## NiTiTa₂O₈ (Imm2, orthorhombic), substitutional hafnium on the tantalum site (site 2 of 2), 1/6 substitution
PBE results
M_tot per cell: 5.059 μ_B
maximum spin magnetic moment on a single atom: 1.545 μ_B

## ScSb3Se4Te2 (Cm), neutral Sb vacancy (site 2 of 3), 30-atom cell
r²SCAN+D3(BJ) results
remark: doubtful: the moment doesn't fit the electron count, so bands are partly filled on this k-mesh
M_tot per cell: 0.598 μ_B
maximum spin magnetic moment on a single atom: 0.057 μ_B

## GaAlPSb (Cm, monoclinic), substitutional nickel on the aluminum site, biaxially strained by -1.5% in the ordered crystal's own (101̄0) plane, 1 out of 9
PBEsol results
M_tot per cell: 1.02 μ_B
maximum spin magnetic moment on a single atom: 0.424 μ_B

## Ge₃Si₃N₈ (C2, monoclinic), substitutional oxygen on the nitrogen site (site 1 of 4), doped with 6.25% oxygen
PBE results
remark: doubtful
M_tot per cell: 1 μ_B

## Mo₂S₃Se (P3̄m1, trigonal), neutral molybdenum vacancy (next to 6 S), cell size N_atoms = 36
PBE+D3(BJ) results
remark: doubtful: the moment doesn't fit the electron count, so bands are partly filled on this k-mesh
M_tot per cell: 1.36 μ_B
maximum spin magnetic moment on a single atom: 0.125 μ_B

## Na₂AuAs (Cmcm, orthorhombic), neutral gold vacancy, cell size N_atoms = 32
PBE results
remark: doubtful
M_tot per cell: 0.313 μ_B
maximum spin magnetic moment on a single atom: 0.047 μ_B

## IrCo2NiAl4 (P4/mmm), Pd substituting for Ni, 1 in 4
LDA results
remark: doubtful
M_tot per cell: 0.001 μ_B

## NiBr₂, substitutional sulfur on the bromine site in a sheet, 1/24 substitution
r²SCAN results
M_tot per cell: 23 μ_B
maximum spin magnetic moment on a single atom: 1.536 μ_B

## Si₉Ge₃N₁₆ (P1, triclinic), neutral nitrogen vacancy (site 6 of 16), cell size N_atoms = 28
LDA results
remark: doubtful
M_tot per cell: 0.490 μ_B
maximum spin magnetic moment on a single atom: 0.071 μ_B

## wurtzite ZnO (P63mc), N substituting for O, 5.56% N
PBEsol results
M_tot per cell: 0.932 μ_B
maximum spin magnetic moment on a single atom: 0.264 μ_B

## Mg₆ZnO₇ (C2/m, monoclinic), substitutional antimony on the magnesium site (site 3 of 3), 1/18 substitution
r²SCAN results
M_tot per cell: 0.999 μ_B
maximum spin magnetic moment on a single atom: 0.207 μ_B

## CsBe₂BO₃F₂ (R32, rhombohedral), neutral cesium interstitial, cell size N_atoms = 36
AM05 results
M_tot per cell: 1 μ_B
maximum spin magnetic moment on a single atom: 0.105 μ_B